DFT results

Within PBE+D3(BJ), bulk Janus 3R-MoSSe is found to have a ΔEf of -0.84 eV atom⁻¹.

Within WC, Fe₂PdNi (space group P4/mmm) is found to have a magnetic moment per atom of 1.62 Bohr magnetons per atom.